hybrid DFT (HSE06) gives AlYGe (P2₁/m) a calculated energy gap of 0.00 eV.
DFT (LDA) predicts that LiNaSeO₄ (I4̄) has a calculated energy gap of 4.10 eV.
DFT (r2SCAN) gives BaB2SnO6 (R-3) a calculated energy gap of 4.58 eV.
hybrid DFT (HSE06) predicts that CdAlPSe (R3m) has a calculated energy gap of 2.36 eV.
hybrid DFT (HSE06) predicts that Al₅N₂PAs₂ (R3m) (8 GPa) has a calculated energy gap of 0.00 eV.
hybrid DFT (HSE06) gives AgNaF₆ (R3̄m) (1.5 GPa) (remark: doubtful: two programs disagree under PBEsol) a calculated energy gap of 3.42 eV.
DFT (r2SCAN) gives Al₃As₂Sb (I4̄m2) (-3% (001) biaxial strain) a calculated energy gap of 1.20 eV.
GW (G₀W₀@HSE06) gives TiAl₂MgO₆ (R3) (-3.6% strain along [0001], no Poisson relaxation) a calculated energy gap of 6.37 eV.